Formula & Symmetry & Case & Functional & Result \\
\hline
Pb5S2Se3 & C2/m & (110) surface, 16.4 Å film & GGA-PBE & average nearest-neighbor distance 2.870 Å; slab thickness between the outermost nuclei 15.17 Å; shortest interatomic distance 2.692 Å \\
2H graphite (C) & - & 2D sheet, 3-layer slab & rVV10 & average nearest-neighbor distance 1.426 Å; thickness between the outermost atoms 6.830 Å; average layer-to-layer distance 3.415 Å \\
(10-11) PtTe surface & R-3m, #166 & 13.5 Å slab & GGA-PBEsol & average nearest-neighbor distance 2.570 Å; slab thickness between the outermost nuclei 14.01 Å; shortest interatomic distance 2.557 Å \\
CoNiB & Ima2 & (010) surface, 9.8 Å film & GGA-PBEsol & average nearest-neighbor distance 2.014 Å; slab thickness between the outermost nuclei 8.855 Å; shortest interatomic distance 1.904 Å \\